Simulation summary

Sb on Si's site in β-Si3N4 (space group P63/m) (charge +1, no free-carrier scattering, averaged over directions) was studied in r2SCAN + T-matrix and Boltzmann transport (remark: this method missed its lab check on dopants that give free carriers; the defect's scattering is probably a little low; may not be converged in the phonon mesh; this method makes the pure crystal's conductivity far too high; a defect's relative effect may be much too large), where its defect concentration n_d that lowers κ_L by 10% at 300 K equals 2.4e+18 per cm³ and its defect concentration n_d that lowers κ_L by 50% at 300 K equals 4e+19 per cm³.

Within PBEsol (partly with r2SCAN force constants) + T-matrix and Boltzmann transport, La_Si in zinc-blende silicon carbide (defect charge -1, carrier-phonon scattering not included) (remark: the same calculation in r2SCAN missed its lab check on dopants that give free carriers; the defect's scattering is probably a little low; may not be converged in the phonon mesh; from a small supercell, whose images affect the defect strongly) is found to have a defect concentration n_d that lowers κ_L by 10% at 300 K of 2.1e+18 per cm³ and a defect concentration n_d that lowers κ_L by 50% at 300 K of 3.8e+19 per cm³.

Interstitial P in zinc-blende GeSi (space group F-43m) (ordered model, charge +1, no free-carrier scattering) was studied in HSE06 (partly with r2SCAN force constants) + T-matrix and Boltzmann transport (remark: the same calculation in r2SCAN missed its lab check on dopants that give free carriers; from a small supercell, whose images affect the defect strongly; the real, disordered material conducts heat much less well; rough, as an atom is too loosely held to be harmonic), where its defect concentration n_d that lowers κ_L by 10% at 300 K equals 5.2e+18 per cm³ and its defect concentration n_d that lowers κ_L by 50% at 300 K equals 7.6e+19 per cm³.

N_P in cubic aluminum phosphide (zero net charge) was studied in PBEsol (partly with r2SCAN force constants) + T-matrix and Boltzmann transport (remark: the same calculation in r2SCAN missed its lab check), where its defect concentration n_d that lowers κ_L by 10% at 300 K equals 2.5e+19 per cm³ and its defect concentration n_d that lowers κ_L by 50% at 300 K equals 4.4e+20 per cm³.

Sr on Ga's site in wurtzite GaN (space group P63mc) (charge -1, no free-carrier scattering, averaged over directions) was studied in r2SCAN + T-matrix and Boltzmann transport (remark: this method missed its lab check on dopants that give free carriers; the defect's scattering is probably a little low), where its defect concentration n_d that lowers κ_L by 10% at 300 K equals 3.4e+18 per cm³ and its defect concentration n_d that lowers κ_L by 50% at 300 K equals 6.1e+19 per cm³.

Within r2SCAN + T-matrix and Boltzmann transport, O_Sb in AlSb (aluminum antimonide) (charge state -1, off-center O, free-carrier scattering neglected) (remark: this method missed its lab check on dopants that give free carriers; the defect's scattering is probably a little low) is found to have a defect concentration n_d that lowers κ_L by 10% at 300 K of 1e+18 per cm³ and a defect concentration n_d that lowers κ_L by 50% at 300 K of 1.3e+19 per cm³.

Within r2SCAN + T-matrix and Boltzmann transport, Mg_In in InP (indium phosphide) (defect charge -1, carrier-phonon scattering not included) (remark: this method missed its lab check on dopants that give free carriers; the defect's scattering is probably a little low; the change in the bonds probably reaches beyond the atoms calculated) is found to have a defect concentration n_d that lowers κ_L by 10% at 300 K of 7.1e+18 per cm³ and a defect concentration n_d that lowers κ_L by 50% at 300 K of 1e+20 per cm³.

Within HSE06 (partly with r2SCAN force constants) + T-matrix and Boltzmann transport, a vacancy on Zn's site in wurtzite ZnO (space group P63mc) (charge -2, no free-carrier scattering, averaged over directions) (remark: the same calculation in r2SCAN missed its lab check on dopants that give free carriers; the defect's scattering is probably a little low; a lower structure may have been missed; this charge state may not be the stable one; rough, as an atom is too loosely held to be harmonic) is found to have a defect concentration n_d that lowers κ_L by 10% at 300 K of 6.3e+18 per cm³ and a defect concentration n_d that lowers κ_L by 50% at 300 K of 8.9e+19 per cm³.

Within HSE06 (partly with r2SCAN force constants) + T-matrix and Boltzmann transport, Mg_i in AlN (aluminum nitride) (+2 charge state, excluding phonon scattering by free carriers, isotropic average) (remark: the same calculation in r2SCAN missed its lab check on dopants that give free carriers; the defect's scattering is probably a little low) is found to have a defect concentration n_d that lowers κ_L by 10% at 300 K of 7.8e+18 per cm³ and a defect concentration n_d that lowers κ_L by 50% at 300 K of 1.3e+20 per cm³.

B on Ga's site in zinc-blende GaP (space group F-43m) (neutral) was studied in PBEsol (partly with r2SCAN force constants) + T-matrix and Boltzmann transport (remark: the same calculation in r2SCAN missed its lab check), where its defect concentration n_d that lowers κ_L by 10% at 300 K equals 1.1e+19 per cm³ and its defect concentration n_d that lowers κ_L by 50% at 300 K equals 1.4e+20 per cm³.

Within HSE06 (partly with r2SCAN force constants) + T-matrix and Boltzmann transport, B_i in AlAs (aluminum arsenide) (defect charge +1, carrier-phonon scattering not included) (remark: the same calculation in r2SCAN missed its lab check on dopants that give free carriers; the defect's scattering is probably a little low; from a small supercell, whose images affect the defect strongly) is found to have a defect concentration n_d that lowers κ_L by 10% at 300 K of 2e+18 per cm³ and a defect concentration n_d that lowers κ_L by 50% at 300 K of 3.3e+19 per cm³.

Li_Zn in ZnInGaO4 (indium gallium zinc oxide) (space group R3m) (ordered structure, charge state -1, phonon-carrier scattering neglected, directionally averaged) was studied in PBEsol (partly with r2SCAN force constants) + T-matrix and Boltzmann transport (remark: the same calculation in r2SCAN missed its lab check on dopants that give free carriers; the defect's scattering is probably a little low; the real, disordered material conducts heat much less well), where its defect concentration n_d that lowers κ_L by 10% at 300 K equals 1e+20 per cm³.

Sb on B's site in BN (space group F-43m) (charge +2, no free-carrier scattering) was studied in HSE06 (partly with r2SCAN force constants) + T-matrix and Boltzmann transport (remark: the same calculation in r2SCAN missed its lab check on dopants that give free carriers; the defect's scattering is probably a little low; from a small supercell, whose images affect the defect strongly), where its defect concentration n_d that lowers κ_L by 10% at 300 K equals 2.3e+18 per cm³ and its defect concentration n_d that lowers κ_L by 50% at 300 K equals 4.5e+19 per cm³.

Within PBEsol (partly with r2SCAN force constants) + T-matrix and Boltzmann transport, Cu_Al in α-aluminum oxide (space group R-3c) (neutral charge state, spin moment 2 μ_B, orientationally averaged) (remark: the same calculation in r2SCAN missed its lab check; leaves out scattering by the defect's spin or reorientation) is found to have a defect concentration n_d that lowers κ_L by 10% at 300 K of 7.4e+19 per cm³.

As_O in monoclinic gallium(III) oxide (O site (CN = 3, 2 tetrahedral Ga neighbors), Q = -1, As off-site after relaxation, w/o free-carrier scattering, directional avg.) was studied in r2SCAN + T-matrix and Boltzmann transport (remark: this method missed its lab check on dopants that give free carriers; the defect's scattering is probably a little low), where its defect concentration n_d that lowers κ_L by 10% at 300 K equals 2.5e+19 per cm³ and its defect concentration n_d that lowers κ_L by 50% at 300 K equals 4.1e+20 per cm³.

Within r2SCAN + T-matrix and Boltzmann transport, H_i in GaAs (gallium arsenide) (defect charge +1, carrier-phonon scattering not included) (remark: this method missed its lab check on dopants that give free carriers; the defect's scattering is probably a little low; rough, as an atom is too loosely held to be harmonic) is found to have a defect concentration n_d that lowers κ_L by 10% at 300 K of 1.2e+19 per cm³ and a defect concentration n_d that lowers κ_L by 50% at 300 K of 2.3e+20 per cm³.

Within PBEsol (partly with r2SCAN force constants) + T-matrix and Boltzmann transport, Sn_In in InAs (indium arsenide) (defect charge +1, carrier-phonon scattering not included) (remark: the same calculation in r2SCAN missed its lab check on dopants that give free carriers; the defect's scattering is probably a little low; the host's gap nearly or wholly closes in this functional) is found to have a defect concentration n_d that lowers κ_L by 10% at 300 K of 1.2e+20 per cm³.

Pb_Mg in MgO (magnesium oxide) (zero net charge) was studied in r2SCAN + T-matrix and Boltzmann transport (remark: this method missed its lab check), where its defect concentration n_d that lowers κ_L by 10% at 300 K equals 1.2e+19 per cm³ and its defect concentration n_d that lowers κ_L by 50% at 300 K equals 2e+20 per cm³.

Al_i in cubic diamond (carbon) (net charge: +2, unpaired electrons: 1, free-carrier scattering omitted) was studied in r2SCAN + T-matrix and Boltzmann transport (remark: this method missed its lab check on dopants that give free carriers; leaves out scattering by the defect's spin or reorientation), where its defect concentration n_d that lowers κ_L by 10% at 300 K equals 1.3e+18 per cm³ and its defect concentration n_d that lowers κ_L by 50% at 300 K equals 1.6e+19 per cm³.

Within PBEsol (partly with r2SCAN force constants) + T-matrix and Boltzmann transport, As_Zr in monoclinic zirconium dioxide (-1 charge state, excluding phonon scattering by free carriers, isotropic average) (remark: the same calculation in r2SCAN missed its lab check on dopants that give free carriers; the defect's scattering is probably a little low; the host's anharmonic force constants fit less well than usual) is found to have a defect concentration n_d that lowers κ_L by 10% at 300 K of 1.2e+20 per cm³.

Se_Ge in Ge (germanium) (net charge: +1, unpaired electrons: 1, free-carrier scattering omitted) was studied in PBEsol (partly with r2SCAN force constants) + T-matrix and Boltzmann transport (remark: the same calculation in r2SCAN missed its lab check on dopants that give free carriers; leaves out scattering by the defect's spin or reorientation; from a small supercell, whose images affect the defect strongly; the host's gap nearly or wholly closes in this functional; sensitive to a small gap between the defect's levels), where its defect concentration n_d that lowers κ_L by 10% at 300 K equals 2e+19 per cm³ and its defect concentration n_d that lowers κ_L by 50% at 300 K equals 3.1e+20 per cm³.

N_O in argutite (germania) (-1 charge state, excluding phonon scattering by free carriers, isotropic average) was studied in HSE06 (partly with r2SCAN force constants) + T-matrix and Boltzmann transport (remark: the same calculation in r2SCAN missed its lab check on dopants that give free carriers; the defect's scattering is probably a little low), where its defect concentration n_d that lowers κ_L by 10% at 300 K equals 2.8e+20 per cm³.

Na_i in Si (silicon) (defect charge +1, carrier-phonon scattering not included) was studied in PBEsol (partly with r2SCAN force constants) + T-matrix and Boltzmann transport (remark: the same calculation in r2SCAN missed its lab check on dopants that give free carriers), where its defect concentration n_d that lowers κ_L by 10% at 300 K equals 2.2e+19 per cm³ and its defect concentration n_d that lowers κ_L by 50% at 300 K equals 4.1e+20 per cm³.

Within HSE06 (partly with r2SCAN force constants) + T-matrix and Boltzmann transport, W on In's site in bixbyite In2O3 (space group Ia-3) (C2-symmetric In site, charge +3, no free-carrier scattering) (remark: the same calculation in r2SCAN missed its lab check on dopants that give free carriers; the defect's scattering is probably a little low) is found to have a defect concentration n_d that lowers κ_L by 10% at 300 K of 3.3e+19 per cm³ and a defect concentration n_d that lowers κ_L by 50% at 300 K of 6.9e+20 per cm³.

N_O in rutile tin dioxide (space group P4_2/mnm) (charge q = 0, spin moment 1 μ_B, orientationally averaged) was studied in PBEsol (partly with r2SCAN force constants) + T-matrix and Boltzmann transport (remark: the same calculation in r2SCAN missed its lab check; leaves out scattering by the defect's spin or reorientation), where its defect concentration n_d that lowers κ_L by 10% at 300 K equals 2.6e+20 per cm³.

A vacancy on P's site in zinc-blende BP (space group F-43m) (charge +1, no free-carrier scattering) was studied in HSE06 (partly with r2SCAN force constants) + T-matrix and Boltzmann transport (remark: the same calculation in r2SCAN missed its lab check on dopants that give free carriers; from a small supercell, whose images affect the defect strongly; a lower structure may have been missed; this charge state may not be the stable one), where its defect concentration n_d that lowers κ_L by 10% at 300 K equals 1.8e+18 per cm³ and its defect concentration n_d that lowers κ_L by 50% at 300 K equals 2.6e+19 per cm³.